1. adsorbed Pd5 cluster on the basal plane of monolayer 1T-PtSe2, lowest heaped or upright form: r2SCAN+rVV10 shortest Pd-Pd internuclear distance in the cluster 2.60 Å, shortest bond length to surface Se 2.40 Å, net atomic charge summed over the cluster, Bader method 0.19 e, cluster net spin magnetic moment from Hirshfeld analysis 0.0 Bohr magnetons, adhesion energy of the cluster to the support, without cluster relaxation energy (positive = attractive) 5.88 eV
2. Pd_5 cluster on bare TaN(100) with a distorted cubic structure of the substrate, lowest flat-lying form: DFT-PBEsol (remark: a soft, vacancy-free slab, unlike the real crystal) shortest Pd-Pd internuclear distance in the cluster 2.62 Å, shortest bond length to surface Ta 2.49 Å, net atomic charge summed over the cluster, Bader method -1.91 e, cluster net spin magnetic moment from Hirshfeld analysis 0.0 Bohr magnetons, adhesion energy of the cluster to the support, without cluster relaxation energy (positive = attractive) 11.13 eV
3. a 6-atom Pd cluster on monolayer 1T-SnS2, lowest heaped or upright form: r2SCAN+rVV10 shortest Pd-Pd internuclear distance in the cluster 2.58 Å, shortest bond length to surface S 2.25 Å, net atomic charge summed over the cluster, Bader method 0.69 e, cluster net spin magnetic moment from Hirshfeld analysis 0.0 Bohr magnetons, adhesion energy of the cluster to the support, without cluster relaxation energy (positive = attractive) 9.31 eV